With DFT (r2SCAN), we obtain for Bi impurity at the Σ5 (210)[001] symmetric tilt grain boundary in face-centered cubic Cu (1 solute atom per 0.86 nm²) (remark: not checked against measurements) a free-surface segregation energy, ΔE_seg^FS, relative to substitutional solute in bulk Cu, for the lowest-energy site on either fracture surface (negative = segregation favored) of -3.29 eV.